DFT results

formula, theory, remark, standard electrode potential vs SHE [V]
the aqueous half-reaction [WO2F2(OH)2]²⁻ + e⁻ ⇌ [WO2F2(OH)2]³⁻, LC-ωPBE-D3(BJ)/SMD//B3LYP-D4 with no outer waters and a literature proton hydration energy, the same calculation in ωB97M-V/SMD missed its lab check; the method's mean absolute error on like measurements is 0.44 V, -2.19
[MoO3Cl2(H2O)]²⁻(aq) + H⁺(aq) + e⁻ ⇌ [MoOCl2(OH)3]²⁻(aq), r2SCAN-D4/SMD//B3LYP-D4 with no outer waters, the same calculation in ωB97M-V/SMD missed its lab check; the method's mean absolute error on like measurements is 0.26 V, -0.31
[TiCl(OH)4(H2O)]⁻ + e⁻ ⇌ [TiCl(OH)4(H2O)]²⁻ (aq), ωB97M-V/SMD//B3LYP-D4 with 12 explicit outer waters, the method's mean absolute error on like measurements is 0.19 V, -0.66
the aqueous half-reaction [TeOF(OH)4]⁻ + 2 H⁺ + 2 e⁻ ⇌ [TeOF(OH)2]⁻ + 2 H2O, PBE0-D3(BJ)/SMD//B3LYP-D4 with 12 explicit outer waters, the method's mean absolute error on like measurements is 0.19 V; a species may have a lower form, 1.04